Calculated properties

formula, symmetry, case, theory, remark, result
InAl3As4, No. 215, "Al-site Zr, an ordered alloy", DD-RSH-CAM, less sure for a partly filled d or f shell; a lower state may be missing; a charge may not be stable; this method missed its lab check, (0/-) acceptor level above the valence band 2.20 eV; (0/-) acceptor level below the conduction band 0.06 eV
ZrSiO4 (zirconium orthosilicate), No. 141, Au interstitial defect, r²SCAN with HSE06 band edges, "a lower state may be missing; spin-orbit coupling matters here, and is left out; less sure for a partly filled d or f shell; the carriers may be the host's own; an unsure finite-size correction; the host's gap may be too narrow", (3+/2+) triple donor level above the valence band 1.17 eV; (3+/2+) triple donor level below the conduction band 5.28 eV
Ge4SeS3, P-1, "Na on Ge's site, an ordered alloy, on the 2i site with 3 S neighbours at a mean 2.44 Å", r²SCAN+rVV10 with HSE06 band edges + a hydrogenic model with r²SCAN's band mass, this method missed its lab check, (0/-) acceptor level above the valence band 0.04 eV; (0/-) acceptor level below the conduction band 1.57 eV
rhombohedral LN, No. 161, Li-site Ba, HSE, the host's gap is unsure; this method missed its lab check, (+/0) donor level above the valence band 4.54 eV; (+/0) donor level below the conduction band 0.59 eV
"Y interstitial in hydrogenated amorphous silicon (a-Si:H, 10 at.% H)", -, mean over cells' lowest sites, r²SCAN, not checked against measurements; a learned potential made the glass; charge or spin leaves the guest in some cells; inside a band, (3+/2+) triple donor level above the valence band -0.12 eV
3C-SiC, F-43m, "O on C's site next to a vacancy of Si, in its lowest form at each charge", r²SCAN, the spin is unsure; not checked against measurements, "(+/0) donor level above the valence band 0.74 eV; pressure coefficient of the (+1/0) transition level relative to the valence band maximum -8 meV/GPa; d(EC − ET)/dp, +1/0 level 5 meV/GPa"
alpha-aluminum oxide, No. 167, O-site As, DD-RSH-CAM, an unsure finite-size correction; the carriers may be the host's own; a charge may not be stable; the host's gap may be too wide; this method missed its lab check, (6+/5+) transition level above the valence band 0.41 eV; (6+/5+) transition level below the conduction band 9.58 eV
Se-substitutional Nb in freestanding ML 2H-MoSe2, -, -, HSE, a charge is only barely stable; such values missed their lab check, (0/-) acceptor level above the valence band 1.89 eV; (0/-) acceptor level below the conduction band 0.08 eV; (0/-1) transition level referenced to vacuum -3.83 eV
monoclinic hafnia, No. 14, "Si–Ta defect pair (Si_{Hf}–Ta_{Hf}), in its lowest form at each charge", HSE, not checked against measurements, "(0/-) acceptor level above the valence band 4.75 eV; pressure coefficient of the (0/-1) transition level relative to the valence band maximum 33 meV/GPa; d(EC − ET)/dp, 0/-1 level -32 meV/GPa"
alpha-quartz GeO2, P3121, "interstitial H, net spin 0 μB at charge +1 and 1 μB at charge 0", HSE, one charge is never the lowest (negative U), (+/0) donor level above the valence band 5.19 eV; (+/0) donor level below the conduction band 0.39 eV
baddeleyite (zirconium dioxide), -, "Y–H defect pair (Y_{Zr}–H_{i}), in its lowest form at each charge", HSE, the pair may not be bound; not checked against measurements, "(0/2-) transition level above the valence band 4.24 eV; pressure coefficient of the (0/-2) transition level relative to the valence band maximum 15 meV/GPa; d(EC − ET)/dp, 0/-2 level -18 meV/GPa"
GaP (gallium(III) phosphide), -, Ga-site Bi, r²SCAN with HSE06 band edges, "spin-orbit coupling matters here, and is left out", (2+/+) double donor level above the valence band 0.38 eV; (2+/+) double donor level below the conduction band 1.88 eV; (+/0) donor level above the valence band 1.02 eV; (+/0) donor level below the conduction band 1.24 eV
GaN (gallium(III) nitride), -, "F–vacancy defect pair (F_{N}–Vac_{Ga}), in its lowest form at each charge", HSE, the spin is unsure; not checked against measurements, "(+/0) donor level above the valence band 1.12 eV; pressure coefficient of the (+1/0) transition level relative to the valence band maximum -6 meV/GPa; d(EC − ET)/dp, +1/0 level 44 meV/GPa"
Nb interstitial impurity inside a free-standing trigonal-prismatic (2H) MoS2 monolayer, -, -, dielectric-dependent range-separated hybrid r²SCAN, the same atoms are lower as another defect; such values missed their lab check, (0/-) acceptor level above the valence band 1.64 eV; (0/-) acceptor level below the conduction band 1.11 eV; (0/-1) transition level referenced to vacuum -5.02 eV
HfZrO4 (HZO), No. 7, "O-site N, on the O site with 2 Hf + 1 Zr neighbours at a mean 2.11 Å, net spin 1 μB at charge +2 and 0 μB at charge +1, in a metastable form at charge +2", DD-r²SCAN, -, (2+/+) double donor level above the valence band 2.00 eV; (2+/+) double donor level below the conduction band 4.33 eV
cubic scandia, -, Pd interstitial defect, DD-RSH-CAM, a lower state may be missing; less sure for a partly filled d or f shell; the host's gap may be too wide; this method missed its lab check, (2+/+) double donor level above the valence band 3.11 eV; (2+/+) double donor level below the conduction band 4.17 eV; (+/0) donor level above the valence band 4.02 eV; (+/0) donor level below the conduction band 3.26 eV
rhombohedral bismuth(III) telluride, No. 166, Si interstitial defect, DD-RSH-CAM + a hydrogenic model with r²SCAN's band mass, "a lower state may be missing; spin-orbit coupling matters here, and is left out; this method missed its lab check", (2+/+) double donor level above the valence band 0.70 eV; (2+/+) double donor level below the conduction band 0.00 eV; (+/0) donor level above the valence band 0.70 eV; (+/0) donor level below the conduction band 0.00 eV
zinc-blende GaAs, F-43m, "Sb on Ga's site, net spin 1 μB at charge +1 and 0 μB at charge 0", HSE, -, (+/0) donor level above the valence band 1.11 eV; (+/0) donor level below the conduction band 0.24 eV
YAG (yttrium aluminum garnet), -, O-site P, DD-RSH-CAM, an unsure finite-size correction; the host's gap may be too wide; this method missed its lab check, (7+/5+) transition level above the valence band 2.52 eV; (7+/5+) transition level below the conduction band 5.56 eV
zinc blende ZnS, -, Zn-site Pd, DD-RSH-CAM, less sure for a partly filled d or f shell, (+/0) donor level above the valence band 0.73 eV; (+/0) donor level below the conduction band 3.36 eV; (0/-) acceptor level above the valence band 2.08 eV; (0/-) acceptor level below the conduction band 2.01 eV; (-/2-) double acceptor level above the valence band 3.79 eV; (-/2-) double acceptor level below the conduction band 0.30 eV
Al2SbAs, No. 115, "Sb-site B, an ordered alloy", DD-RSH-CAM, "not converged with the cell's size; spin-orbit coupling matters here, and is left out; may be too deep", (0/-) acceptor level above the valence band 0.09 eV; (0/-) acceptor level below the conduction band 1.34 eV; (-/2-) double acceptor level above the valence band 0.59 eV; (-/2-) double acceptor level below the conduction band 0.84 eV
AlN (aluminum nitride), -, "Zr–N defect pair (Zr_{Al}–N_{i}), in its lowest form at each charge", HSE, not checked against measurements, "(+/0) donor level above the valence band 1.86 eV; pressure coefficient of the (+1/0) transition level relative to the valence band maximum -5 meV/GPa; d(EC − ET)/dp, +1/0 level 48 meV/GPa"
ordered inverse spinel zinc orthostannate, No. 91, Sn-site B, HSE, a charge may not be stable; the host's gap may be too narrow; not checked against measurements, (+/0) donor level above the valence band 1.20 eV; (+/0) donor level below the conduction band 2.11 eV; (0/-) acceptor level above the valence band 1.24 eV; (0/-) acceptor level below the conduction band 2.07 eV
Rh_i in amorphous Zr2Al2O7, -, mean over cells' lowest sites, HSE06 on r²SCAN geometries, not checked against measurements; a learned potential made the glass, (3+/2+) triple donor level above the valence band 2.02 eV; (2+/+) double donor level above the valence band 2.44 eV; (+/-) transition level above the valence band 3.78 eV